| formula | space group | method | G-modulus [GPa] | elastic modulus (E) [GPa] |
|---|---|---|---|---|
| CuZr2Sb3 | P-4m2 | r2SCAN | 48 | 123 |
| MnP2O7 | P21 | r2SCAN+U | 53 | 131 |